Computed values

beta-manganous sulfide (F-43m)
functional: the relaxation of a second structure type (r2SCAN+rVV10)
DFT bandgap shift ΔE_g on going to the rocksalt phase: -0.35 eV
ΔV/V for the transformation to the NaCl-type structure: -18.7 %